## CeNF (space group P4/nmm, no. 129)
r2SCAN results
r2SCAN-calculated gap in the absence of spin-orbit effects: 1.40 eV

## Rb<sub>2</sub>CaSi<sub>4</sub>O<sub>10</sub> (space group P-1, no. 2)
r2SCAN results
r2SCAN-calculated gap in the absence of spin-orbit effects: 4.95 eV

## CsRbHfSe3 (space group C2/c)
r2SCAN results
r2SCAN-calculated gap in the absence of spin-orbit effects: 2.10 eV

## SrLaCuSe<sub>3</sub> (space group Cmcm, no. 63)
r2SCAN results
r2SCAN-calculated gap in the absence of spin-orbit effects: 1.54 eV

## C<sub>6</sub>H<sub>2</sub>CdN<sub>2</sub>O<sub>4</sub> (space group P2<sub>1</sub>/c, no. 14)
r2SCAN results
r2SCAN-calculated gap in the absence of spin-orbit effects: 2.45 eV

## YAg<sub>2</sub>ScSe<sub>4</sub> (space group P2/m, no. 10)
r2SCAN results
r2SCAN-calculated gap in the absence of spin-orbit effects: 1.45 eV

## C16H19BrFeO3 (space group P21)
r2SCAN results
r2SCAN-calculated gap in the absence of spin-orbit effects: 3.22 eV

## Ba<sub>5</sub>Re<sub>3</sub>O<sub>15</sub>F (space group P6<sub>3</sub>cm, no. 185)
r2SCAN results
r2SCAN-calculated gap in the absence of spin-orbit effects: 3.01 eV

## TlMgAlCl6 (space group P312)
r2SCAN results
r2SCAN-calculated gap in the absence of spin-orbit effects: 4.88 eV

## Ac<sub>2</sub>CdZrO<sub>6</sub> (space group P2<sub>1</sub>/c, no. 14)
r2SCAN results
r2SCAN-calculated gap in the absence of spin-orbit effects: 4.24 eV

## Nb<sub>4</sub>Rh<sub>5</sub>As<sub>5</sub> (space group I-4, no. 82)
r2SCAN results
r2SCAN-calculated gap in the absence of spin-orbit effects: 0.99 eV

## BiAlS<sub>3</sub> (space group P2<sub>1</sub>/c, no. 14)
r2SCAN results
r2SCAN-calculated gap in the absence of spin-orbit effects: 2.39 eV

## BaLaCuTeS<sub>2</sub> (space group Cmcm, no. 63)
r2SCAN results
r2SCAN-calculated gap in the absence of spin-orbit effects: 1.22 eV

## Ta<sub>2</sub>Sb<sub>2</sub>S<sub>7</sub> (space group Imm2, no. 44)
r2SCAN results
r2SCAN-calculated gap in the absence of spin-orbit effects: 0.37 eV

## GaSiS3 (space group P-31m)
r2SCAN results
r2SCAN-calculated gap in the absence of spin-orbit effects: 1.67 eV

## anatase HfO2 (space group I41/amd)
r2SCAN results
r2SCAN-calculated gap in the absence of spin-orbit effects: 5.03 eV
experiment: HfO2 (phase not stated): band gap = 6.0 eV (gate oxide)

## NaSH·H2O (space group C2/m)
r2SCAN results
r2SCAN-calculated gap in the absence of spin-orbit effects: 4.10 eV

## RbLaF<sub>4</sub> (space group Pnma, no. 62)
r2SCAN results
r2SCAN-calculated gap in the absence of spin-orbit effects: 7.12 eV

## SrAg<sub>2</sub>Te<sub>2</sub> (space group C2/c, no. 15)
r2SCAN results
r2SCAN-calculated gap in the absence of spin-orbit effects: 1.37 eV

## La2CuScSe5 (space group Cmc21)
r2SCAN results
r2SCAN-calculated gap in the absence of spin-orbit effects: 0.47 eV

## C11H11N3O (space group P21)
r2SCAN results
r2SCAN-calculated gap in the absence of spin-orbit effects: 2.34 eV

## C<sub>4</sub>H<sub>10</sub>Hg<sub>2</sub>O<sub>6</sub>P<sub>2</sub> (space group P2<sub>1</sub>/c, no. 14)
r2SCAN results
r2SCAN-calculated gap in the absence of spin-orbit effects: 3.71 eV

## NaInI<sub>2</sub> (space group R3m, no. 160)
r2SCAN results
r2SCAN-calculated gap in the absence of spin-orbit effects: 2.30 eV

## CsKTe<sub>5</sub> (space group Cm, no. 8)
r2SCAN results
r2SCAN-calculated gap in the absence of spin-orbit effects: 0.55 eV